Calculated properties

DFT-r2SCAN predicts that the (1 1 0) surface plane of Ga5Mn2 in P4/mbm, No. 127 has a work function φ of 4.41 eV. DFT-r2SCAN gives the (11-3) surface of Nd2PdAu2 in C2/m a work function φ of 3.35 eV.